DFT results

Task: estimate the r²SCAN with semicore states result for an In atom (bonded to 4 O at 1.99 to 2.20 Å) in amorphous ternary oxide containing indium and gallium in a mole ratio of 2 to 1 (non-defective cell, melt-quench realization 5) (remark: such values missed their lab check, which had only other elements; a learned potential made the glass).
Answer: quadrupole coupling C_Q of ¹¹⁵In -363 MHz

Q: What does RPBE-D3(0) on r²SCAN+rVV10 geometries give for one molecule of NO on a freestanding graphene monolayer missing one six-membered ring, with one hydrogen atom on each of the 6 pore-edge atoms (remark: r2SCAN+rVV10 missed its lab check on the few such cases measured; bonds of the sheet break open; the molecule pulls one of the sheet's atoms from its place; one such state, which may not be the lowest)?
A: The energy relative to the free gas (chemisorbed) is 0.528 eV.

Task: estimate the ωB97M-V/C-PCM//B3LYP-D4 result for the wet-etch step in which H<sub>3</sub>PO<sub>4</sub> in water breaks the Si-O bond of the SiO<sub>2</sub> cluster model Si(OH)<sub>3</sub>-OSi(OH)<sub>3</sub> (with 1 more explicit water and 1 M etchant, adduct-forming associative path) (remark: this method missed its lab check).
Answer: Gibbs energy of the reactant complex relative to the separated reactants (25 °C) -10.5 kJ/mol, Gibbs energy of the first transition state relative to the separated reactants (Si-O forms and H transfer, 25 °C) 70.2 kJ/mol, Gibbs energy of the first intermediate relative to the separated reactants (adduct, 25 °C) 28.8 kJ/mol, Gibbs energy of the second transition state relative to the separated reactants (2 H transfers, 25 °C) 69.8 kJ/mol, Gibbs energy of the second intermediate relative to the separated reactants (adduct, 25 °C) 52.4 kJ/mol and Gibbs energy of the third transition state relative to the separated reactants (Si-O breaks, 25 °C) 60.1 kJ/mol

Task: estimate the LDA on r²SCAN+rVV10 geometries result for a vacuum-separated ZrO<sub>2</sub> (001) slab containing 6 cation planes and constructed from the tetragonal structure (space group P42/nmc) (indexed with a = 3.6 Å, b = 3.6 Å, c = 5.2 Å, 2 × (O → NH) per 26 Å² on each surface) (remark: not checked against measurements; the bare film is only metastable).
Answer: energy change from the bare film (per O replaced by NH, taking up NH3 and giving off H2O, negative if favorable) 0.999 eV

Task: estimate the harmonic transition-state theory on optB88-vdW//rev-vdW-DF2 result for CH<sub>2</sub>* → CH* + H* on Si-terminated TaSi<sub>2</sub>(10-12) with 15.7 Si/nm² preadsorbed (slab cell with a surface area of 1.53 nm²) (remark: the same calculation in rev-vdW-DF2 missed its lab check on clean surfaces' barriers; the layer has a lower arrangement that the search missed; the barrier may be too high, as the path starts above the reactants' lowest state; the surface itself rearranges; the layer is metastable; only an estimate, as no saddle converged).
Answer: log10 of the forward rate constant in s⁻¹ (200 °C) -6.4, log10 of the forward rate constant in s⁻¹ (300 °C) -3.0 and log10 of the forward rate constant in s⁻¹ (400 °C) -0.6

Q: What does r2SCAN meta-GGA give for Si at the fcc Cu Σ9 (114)[1-10] symmetric tilt GB (in the boundary plane on an Cu site, 1 solute per 1.08 nm²) (remark: this method missed its lab check)?
A: The segregation energy from a substitutional site in bulk Cu (negative if bound) is -0.12 eV.

Task: estimate the HSE06 on r²SCAN geometries result for an O atom (bonded to 4 In and 1 Zn; 3.05 Å from the defect) at an O vacancy holding one H (charge -1; as H on metal; the missing O was bonded to 2 In, 1 Ga and 1 Zn; nearest metals Zn at 1.8 Å, Ga at 2.0 Å, In at 2.2 Å, In at 2.6 Å and In at 3.3 Å) in a-In–Ga–Zn–O with cation ratio In:Ga:Zn = 3:2:1 (remark: such values missed their lab check; a learned potential made the glass; it may ionize in a larger cell; metals trap two of the electrons, and in HSE06 such forms are almost never as stable as charge +1; includes a lasting rearrangement of the glass).
Answer: quadrupole coupling C_Q of ¹⁷O -2.20 MHz

Q: What does r2SCAN meta-GGA give for wurtzite GaN with Gd on 33.3% of the cation sites ((0001) film at +2% biaxial strain, one quasi-random Ga32Gd16N48 cell, lowest unconstrained path found for polarization reversal in 48 formula units) (remark: not checked against measurements)?
A: The switching barrier is 45.4 meV per formula unit.

Task: estimate the HSE06 on r²SCAN geometries result for an In atom (bonded to 5 O; 3.04 Å from the defect) at interstitial H (charge +1; as a hydroxyl; nearest metals Zn at 2.6 Å, In at 2.7 Å, In at 3.0 Å, In at 3.0 Å and In at 3.0 Å) in a-In–Ga–Zn–O with cation ratio In:Ga:Zn = 2:1:1 (remark: such values missed their lab check, which had only other elements; a learned potential made the glass; includes a lasting rearrangement of the glass).
Answer: quadrupole coupling C_Q of ¹¹⁵In 191 MHz

Q: What does optB88-vdW//rev-vdW-DF2 give for CH<sub>3</sub>CH<sub>2</sub>OH* → CH<sub>2</sub>CH<sub>2</sub>OH* + H* on Ru(0001) precovered with 4.9 C<sub>2</sub>H<sub>5</sub>/nm² (slab cell with a surface area of 1.02 nm²) (remark: the same calculation in rev-vdW-DF2 missed its lab check on clean surfaces' barriers; the layer has a lower arrangement that the search missed; the search may have missed a lower arrangement of the layer)?
A: The activation barrier from the adsorbed reactant is 1.06 eV, the reverse activation barrier from the separately adsorbed products is 0.86 eV, the energy of the transition state relative to the gas-phase reactant is 0.36 eV and the energy of the transition state less that on the clean surface, both relative to the gas is 0.53 eV.

Q: What does r²SCAN-D4//ωB97X-D3(BJ) give for the gas-phase dissociative electron attachment e⁻ + Se(OiPr)2 → Se(OiPr) + OiPr⁻ (remark: not checked against measurements)?
A: The thermochemical threshold energy at 0 K is 0.64 eV.

Q: What does RPBE//rev-vdW-DF2 give for SiCl<sub>2</sub>I<sub>2</sub> bound to the Si-terminated (210) face of HfSi (unit cell with b < c < a) (remark: the same calculation in rev-vdW-DF2 missed its lab check; a pose with a barely broken bond is lower; some starts fell apart, so it may be short-lived)?
A: The adsorption energy (negative if bound) is -0.87 eV and the formation energy (against HCl(g), SiH4(g), HI(g) and H2(g)) is -3.36 eV.